Compound	Symmetry	System	Functional	Remark	Ionization potential [eV]
TlCl2Br	Cm	sheet, 2 layers	vdW-DF-cx	doubtful	7.12
PbMn2Br6	-	Cl substituting for Br (next to 3 Mn) in a sheet, 1 in 18	BEEF-vdW	-	6.57
CsSbSn (11-20) surface	P6<sub>3</sub>mc	d<sub>slab</sub> = 9.0 Å	SCAN+rVV10	-	3.41
Al<sub>2</sub>BiO<sub>8</sub>Sb (010) surface	Cmmm	d<sub>slab</sub> = 9.8 Å	DFT (r2SCAN)	-	7.91
ZnIn2SnSb4	I-42m	(100) surface, 12.8 Å film	DFT-LDA	-	4.90
Pb<sub>3</sub>SSe<sub>3</sub>Sn (010) surface	Cm	d<sub>slab</sub> = 8.5 Å	DFT (r2SCAN)	-	4.66
O<sub>6</sub>SnTa<sub>2</sub> (110) surface	C2/m	d<sub>slab</sub> = 7.1 Å	HISS+SOC	-	6.66
AgS<sub>3</sub>ScSn (010) surface	Cmcm	d<sub>slab</sub> = 20.5 Å	HISS	-	5.65